First-principles data

formula & functional & remark & total dielectric constant (electronic + ionic) \\
\hline
amorphous (Si0.92Zr0.08)O2 & r²SCAN & a learned potential made the glass & 4.33 \\
amorphous B67Mg33 oxynitride with 42% N & r²SCAN & a learned potential made the glass & 7.20 \\
amorphous Al32.9La9.8O43.5N13.7 & r²SCAN & a learned potential made the glass & 13.4 \\
amorphous Ge20In16Se64 & r²SCAN & a learned potential made the glass & 14.4 \\